Calculated properties

formula & space group & system & functional & remark & isotropic ¹³C hyperfine coupling a [MHz] & axial ¹³C hyperfine coupling b (A∥ = a + 2b) [MHz] & net spin on the atom (in its Voronoi cell) [electrons] \\
\hline
4H-silicon carbide & P6_3mc & complex of interstitial nitrogen and interstitial nitrogen, 4H polytype, charge +1, spin 1/2, about C1 symmetry, nucleus: C with 4 Si at 1.79 to 1.91 Å, 2.79 Å from the atom with the most spin & PBEsol on HSE06 geometries & this charge is never the stable one & 21.8 & 3.37 & 0.032 \\